DFT results

At the r2SCAN+rVV10 with HSE06 band edges level, P21/m MoTe2(001) on P21/c ZrO2(11-1) (remark: this method failed a lab check: a barrier's change between two metals on one substrate) shows an n-type SBH of 2.50 eV and a p-type SBH of 2.70 eV.
At the r2SCAN+rVV10 with HSE06 band edges level, Cmcm ScSi(001) on P63mc AlN(11-20), fit 2 (remark: this method failed a lab check: a barrier's change between two metals on one substrate) shows an n-type SBH of 2.45 eV and a p-type SBH of 3.20 eV.
According to r2SCAN+rVV10 with HSE06 band edges, tetragonal MoO₂(100)/trigonal GeO₂(101̄0), lattice match 2 (remark: this method failed a lab check: a barrier's change between two metals on one substrate) has an n-type SBH of 2.14 eV and a p-type SBH of 3.29 eV.
According to r2SCAN+rVV10 with HSE06 band edges, cubic Laves phase NdMg₂(111)/orthorhombic AlGaN₂(010) [wurtzite (10-10)] (remark: this method failed a lab check: a barrier's change between two metals on one substrate; 4f levels left out) has an n-type SBH of 1.51 eV and a p-type SBH of 2.88 eV.
According to r2SCAN+rVV10 with HSE06 band edges, cubic RuAl(100)/cubic PtP₂(100) (remark: this method failed a lab check: a barrier's change between two metals on one substrate) has an n-type SBH of 1.06 eV and a p-type SBH of 0.698 eV.
At the r2SCAN with hybrid band edges level, the interface between Al₂Si₂O₇ and 4H-SiC (remark: a learned potential made the glass; this method failed a lab check: barrier for electrons) shows a conduction-edge offset (insulator relative to the semiconductor) of 1.87 eV.
According to r2SCAN+rVV10 with HSE06 band edges, tetragonal TiAl₃(112)/cubic CaF₂(110) (remark: this method failed a lab check: a barrier's change between two metals on one substrate) has an n-type SBH of 2.66 eV and a p-type SBH of 6.83 eV.
According to r2SCAN+rVV10 with HSE06 band edges, α-Al(100)/defect chalcopyrite ZnIn₂Te₄(100) (remark: this method failed a lab check: a barrier's change between two metals on one substrate) has an n-type SBH of 0.787 eV and a p-type SBH of 0.659 eV.